Simulation summary

Calculations on a Rh atom occupying a Ga lattice site (Rh(Ga)) in beta-gallium oxide (neutral defect on the octahedrally coordinated Ga site) with HSE06 yield an on-site force constant of Rh along the softest direction of 32.5 eV/Å², an intermediate principal value of the onsite force-constant tensor Φ_ii of the rhodium atom of 38.2 eV/Å² and a largest eigenvalue of the on-site force-constant matrix of Rh of 39.6 eV/Å².

With r2SCAN, we obtain for Rh on Ge's site in zinc-blende GeSi (space group F-43m) (ordered model, neutral, 1 unpaired electron) (remark: rough, as its electronic state depends on the k-points) an on-site force constant of Rh along the softest direction of 13.8 eV/Å², an intermediate principal value of the onsite force-constant tensor Φ_ii of the rhodium atom of 13.8 eV/Å² and a largest eigenvalue of the on-site force-constant matrix of Rh of 16.7 eV/Å².